formula	case	theory	remark	result
Mn substitution for Si at the Σ11 (113)[1$\bar{1}$0] symmetric tilt GB in fluorite CoSi$_{2}$	substituting for Si 1.4 Å from the boundary plane, one solute atom per 0.94 nm²	r2SCAN	not checked against measurements	bulk-to-segregation-site energy difference for the solute, substitutional in bulk CoSi$_{2}$ as reference (negative = exothermic segregation) -0.62 eV
SiF$_{4}$(ads) → SiF$_{3}$(ads) + F(ads) on the Mo(321) surface	-	rev-vdW-DF2	not checked against measurements	reaction energy for separately adsorbed reactants and products -1.81 eV
amorphous HfO2 with 6.7 OH per nm²	reaction C4H10O3P* + H2O → BuPO3H2 + OH* at a full inhibitor layer of butylphosphonic acid (bound by BuPO3H2 + OH* → PC4H10O3* + H2O; 3.3 per nm²), 1.19 nm² cell, gas at 10 Pa	transition-state theory on ωB97M-V//r2SCAN+rVV10	r2SCAN+rVV10 missed its lab check on layers' densities and losses; one patch of a glass that a learned potential made; the saddle may be that of another motion	log10 of the rate constant of the reverse reaction in s⁻¹ at 250 °C 11.9; log10 γ (γ = reaction probability per collision) at 250 °C -17.6
(0001) surface of β-Si$_{3}$N$_{4}$ bearing 6.0 NH$_{2}$ and 6.0 NH per square nanometer	band of the symmetric N-H stretch of hydrogen-bonded NH2 bonded to Si (the higher in wavenumber of 2 such; 2 modes per cell) at the reacting site after the step N-MoF5* + NH3 → N-MoF4(NH2)* + HF (earlier: MoF6 binds at N-H and loses F as HF; one surface proton had also moved), 1.5 nm² cell	r2SCAN+rVV10	such values missed their lab check in r2SCAN+rVV10; the product may have lower forms; rough for a hydrogen-bonded group	fundamental frequency in the Morse oscillator model 3366 1/cm
hydrogenated amorphous silicon nitride (SiN:H) with 20% H (modelled as Si44N62H26)	reaction Si-N + HF → Si-F + H-N of one molecule with one Si-N bond, at one 1.76 Å bond picked as typical, with the attacked Si bonded to 4 N, and the leaving N to 3 Si at angles of 120° and 122° to the bond	rev-vdW-DF2 on r2SCAN+rVV10 geometries	barely checked against measurements; the glass is a bond-switching model; probably about 0.2 eV too low, to judge by coupled cluster on molecules; the highest of 2 saddles; the attacked bond doesn't fully break; a higher saddle may lie on the way	E$_{TS}$ (vs. free gas + empty glass) 0.64 eV; activation energy E$_{a}$ from the lowest-energy pre-reaction state at the bond 0.95 eV
low-density non-crystalline InGaZnO$_{4}$ (mass density 5.24 g/cm³)	O atom (bonded to 4 In; 2.92 Å from the defect) at an O vacancy (charge +2; the missing O was bonded to 2 In and 1 Ga; nearest metals In at 2.4 Å, Ga at 2.5 Å, In at 2.6 Å, Ga at 3.2 Å and In at 3.4 Å)	r2SCAN	such values missed their lab check; a learned potential made the glass	electric quadrupole coupling constant C_Q of the O-17 nucleus -2.65 MHz; electric field gradient asymmetry parameter 0.80
the product complex of the gas-phase ligand exchange Rh(CH2CHCH2)(CO)2 + SiH2Cl2 → RhCl(CO)2 + SiH2ClCH2CHCH2	singlet	r2SCAN-D4//ωB97X-D3(BJ)	not checked against measurements	H − H(separated reactants) at 298 K -2.3 kJ mol⁻¹
clean Cu(111)	band of the antisymmetric C-H stretch of CH3 bonded to C (mixed with the antisymmetric C-H stretch of CH2 bonded to C and S; the lower in wavenumber of 2 such; one mode per cell) at the reacting site after the step EtSH → SEt* + H* (EtSH dissociates at a bond to H), 0.9 nm² cell	r2SCAN+rVV10	the product may have lower forms	average length of the stretching bonds 1.094 angstrom; axial component of the bond's Cartesian interatomic force constant 29.4 eV/Å²; contribution of the assigned motion to the band 62 %
gaseous GaH(OMe)2⁻	doublet, anion of: hydridodimethoxogallium	ωB97X-D3(BJ)	-	q$_{Hirshfeld}$(Ga) 0.11 e; q$_{Hirshfeld}$(terminal H on central Ga) -0.20 e; Hirshfeld charge on each methoxy ligand -0.45 e; spin population (Hirshfeld) of the gallium atom 0.71; Hirshfeld spin density on the terminal H of the central Ga atom 0.09; integrated Hirshfeld spin density on each methoxo ligand 0.09
atomic Cl adsorbed on Si-terminated C54-TiSi2(111) precovered with 7.3 Cl per nm²	1.36 nm² cell	rev-vdW-DF2	this method missed its lab check on clean surfaces; the surface itself rearranges; an adsorbed state may be short-lived; the layer has a lower arrangement that the search missed; may include a further rebuilding of the surface	adsorption energy ΔE$_{ads}$ (exothermic negative) -3.24 eV; adsorption energy penalty vs. the clean surface (positive = weaker binding) 0.05 eV
OsOF$_{4}$ → OsF$_{4}$ + O (gas phase)	-	B2GP-PLYP-D3(BJ)//ωB97X-D3(BJ)	not checked against measurements; a ground state's spin is unsure	ΔE$_{diss}$(0 K) 5.09 eV
Si(001)-(2×1):H surface, apart from the reacting sites	reaction GeH3* + H* → GeH2* + H2(g) (elimination from an adsorbed fragment; the group's H leaves with the other site's H) at the two atoms of one dimer (Ge-GeH3 and Ge-H), 2.36 nm² cell	HSE06-D3(BJ)//r2SCAN+rVV10	not checked against measurements; may be too high, as the path was followed without spin; the path's product lies well above the lowest	backward barrier from the adsorbed products 0.05 eV; overall activation energy, largest rise from any state to a later one, with desorption included 2.24 eV
regular Hf-O bond near the interface of amorphous HfO2 on monolayer MoS2	2.1 Å into the amorphous HfO2 from interface 1, total charge 0, reaction: Hf-O + H2 → Hf-H + H-O	r2SCAN+rVV10	one path at one site in one model; not checked against measurements	forward activation energy 0.60 eV; activation energy of the reverse reaction 0.16 eV; E$_{FS}$ − E$_{IS}$ 0.43 eV
gaseous In(O)Me	name: methyloxoindium	binary-encounter-Bethe (BEB) theory on Hartree-Fock orbitals with an ωB97M-V threshold	not checked against measurements	maximum total electron ionization cross section σ$_{max}$ 9.27 Å²; electron energy at the peak of the ionisation cross section 80 eV
aqueous cleavage of the Si-O bond of SiF3-OH by OH⁻	3 further explicit waters, etchant at 1 mol/L, associative path	ωB97M-V/SMD//B3LYP-D4	this method missed its lab check	Int3 adduct free energy vs. free reactants (25 °C) -43.5 kJ mol⁻¹; ΔG(TS4) vs. separated reactants (Si–O cleavage, 25 °C) -42.2 kJ mol⁻¹; relative Gibbs energy of the post-reaction complex (25 °C, separated reactants as zero) -77.3 kJ mol⁻¹
otherwise H-covered 4H-SiC(0001)	reaction H2(g) + Cl* → H* + HCl(g) (exchange with a surface group; the two bonds swap partners) at a surface Si atom, a neighbouring Si bears H, 0.98 nm² cell	transition-state theory on ωB97M-V//r2SCAN+rVV10	not checked against measurements	log10 of the number of barrier crossings per second per free site from the gas at 1 Torr, 1100 °C -6.1; log10 of the number of barrier crossings per second per free site from the gas at 1 Torr, 1350 °C -4.5; log10 of the number of barrier crossings per second per free site from the gas at 1 Torr, 1600 °C -3.3